First-principles data

r2SCAN+rVV10 predicts that C2/m Nb2Se(100) on Fmmm Rb2P3(001) (remark: this method failed a lab check: work of separation) has a work of separation of 0.321 J/m².